Calculations on a Zr atom (bonded to 1 H at 1.99 Å and 7 O at 2.07 to 2.44 Å; bonded to the added H; 3.6 Å into the orthorhombic Hf0.5Zr0.5O2 from the interface) at interstitial H (charge -1; 3.4 Å into the orthorhombic Hf0.5Zr0.5O2 from the interface) in a stack of (100)-oriented orthorhombic Hf0.5Zr0.5O2 on amorphous SiO2 with PBEsol ΔSCF on HSE06 geometries (remark: atoms' shifts narrowly missed their lab check; one small model of the interface; the alloy is an ordered stand-in) yield a Zr 3d binding energy shift with respect to the same atom without the defect of -0.54 eV, an initial-state term of ΔEB(Zr 3d) relative to the same atom in the defect-free model of -0.39 eV and a final-state (screening) contribution to the Zr 3d binding energy shift relative to the same atom in the defect-free structure of -0.15 eV. Calculations on Si_Zr-O_i in m-zirconium(IV) oxide (charge -2, on the O site with 3 Zr at 2.05 to 2.16 Å, atom: Zr with 8 O at 2.05 to 2.36 Å, 1.9 Å from the defect) with HSE06 ΔSCF on r²SCAN geometries (remark: such values missed their lab check, which had only other elements) yield a Zr 3d binding energy shift with respect to the pristine bulk of -0.50 eV.